{"formula": "perovskite SrZrO3 with 2 Nb for Zr and 1 Sr vacancy in 8 formula units", "case": "lowest arrangement found, stress-free, space group P1", "xc": "r²SCAN+rVV10", "remark": "not checked against measurements", "mean bond length of Sr [Å]": 2.696, "shortest bond of Sr [Å]": 2.500, "effective coordination number of Sr": 8.7, "largest displacement of Sr from its ideal site [Å]": 0.18, "mean bond length of Zr [Å]": 2.089, "shortest bond of Zr [Å]": 2.036}
{"formula": "(001) SrTiO3/SrZrO3 perovskite SL", "case": "1 then 3 cation planes per repeat, zero-stress cell, Pc (No. 7)", "xc": "r²SCAN+rVV10", "remark": "not checked against measurements", "mean bond length of Sr [Å]": 2.694, "shortest bond of Sr [Å]": 2.488, "effective coordination number of Sr": 8.5, "largest displacement of Sr from its ideal site [Å]": 0.23, "mean bond length of Ti [Å]": 1.918, "shortest bond of Ti [Å]": 1.850}